First-principles data

formula & space group & case & functional & remark & result \\
\hline
monoclinic LaSeS & Cm & - & N12 & - & formation energy -1.69 eV/atom \\
tetragonal MgV2O4 & I41/amd & tin at the vanadium position, substitution level 1/8 & DFT (LDA) & not the ground state & density of states within about 0.4 eV of the Fermi level 0.550 states/eV per atom; spin polarisation near the Fermi level 78.39 %; net spin moment of the cell 14.82 μB; largest spin moment on one atom 2.029 μB \\
tetragonal Rb2MgCl2I2 & I4/mmm & (100) face, thickness t = 10.2 Å & hybrid DFT (HSE06) & - & mean distance to the nearest neighbour 2.859 Å; distance between the film's outermost nuclei 8.258 Å; shortest distance between two atoms 2.459 Å \\
α-Sn & Fd-3m & substitutional selenium atom, substitution level 1/32 & DFT (LDA) & doubtful: it includes the strain energy of another functional's geometry & substitution energy 0.59 eV \\
BaScAu & P4/nmm & - & HSE03+SOC & - & calculated band gap 0.00 eV \\
monoclinic Mo2Re2S5Te3 & Pm & arsenic at the sulfur position (site 4 of 5), substitution level 1/10 & hybrid DFT (HSE06) & doubtful: it includes the strain energy of another functional's geometry & substitution energy 0.29 eV \\
monoclinic CoPt2Al4 & C2/m & - & DFT (LDA) & - & density of states within about 0.4 eV of the Fermi level 0.255 states/eV per atom \\
monoclinic RhCuSe4 & P2/m & (100) face, thickness t = 4.8 Å & DFT (PBEsol) & - & calculated band gap 0.00 eV \\
cubic ScCoCuSn & F-43m & neutral cobalt-on-copper antisite defect, 32-site supercell & DFT (LDA) & doubtful: the cells may differ in a second way, such as a distortion that only some of them made, so their differences needn't come from the stated change & density of states within about 0.4 eV of the Fermi level 0.733 states/eV per atom \\
tetragonal MgHgPb2P4 & I-4 & - & PET-OMAD-S+D3(BJ) (machine-learned potential) & - & formation energy 0.16 eV/atom \\
AuCu4 & Immm & neutral Cu vacancy (next to 4 Au and 8 Cu), 35-atom cell, Cu-rich & BEEF-vdW & doubtful: it includes the strain energy of another functional's geometry & formation energy 0.44 eV \\
orthorhombic Zn2GaNO2 & Cmc21 & - & DFT (r2SCAN) & - & formation energy -1.32 eV/atom \\
monoclinic ScGa2AlO6 & C2/c & (001) face, thickness t = 5.2 Å & HISS & - & calculated band gap 5.32 eV \\
tetragonal YRhNiB2C & I-4m2 & (100) face, thickness t = 3.6 Å & hybrid DFT (HSE06) & - & density of states within about 0.2 eV of the Fermi level 0.371 states/eV per atom \\
rhombohedral IrNiSi4 & R-3m & (11-20) face, thickness t = 7.8 Å & SevenNet-l3i5 (machine-learned potential) & - & surface energy 1.16 J/m2 \\
tetragonal TaNi9Sb2 & P4/mmm & - & N12 & - & density of states within about 0.4 eV of the Fermi level 0.641 states/eV per atom \\
orthorhombic Ta2WMn & Pmma & (100) face, thickness t = 8.9 Å & DFT (r2SCAN) & - & density of states within about 0.2 eV of the Fermi level 0.760 states/eV per atom \\
HfSeH2 & R-3m & sheet, 3 layers & HSE06+D3 & - & ionization potential 5.93 eV \\
orthorhombic Fe3O4 & Amm2 & beryllium at the iron position (site 1 of 2), substitution level 1/18 & HSEsol & - & net spin moment of the cell 4 μB; largest spin moment on one atom 4.108 μB \\
Y3GeC & Cmcm & - & PET-MAD-S 1.6 (machine-learned potential) & - & bulk modulus 70 GPa \\
tetragonal Lu2BiO2 & I4/mmm & (101) face, thickness t = 7.2 Å & hybrid DFT (HSE06) & doubtful & work function 2.83 eV \\
monoclinic BaCdCu4O6 & C2/m & - & SCAN & doubtful: it includes the strain energy of another functional's geometry & energy of mixing from BaCu2O3 and CdCu2O3 in the Cmmm structure 39.78 meV/atom \\
orthorhombic Ge8SiC & Imm2 & neutral germanium vacancy defect (site 7 of 8), 50-atom simulation cell, with respect to the elemental phases & DFT (r2SCAN) & - & formation energy 1.80 eV \\
tetragonal TiNbAu & P4/nmm & (100) face, thickness t = 8.3 Å & r2SCAN+SOC & - & calculated band gap 0.00 eV \\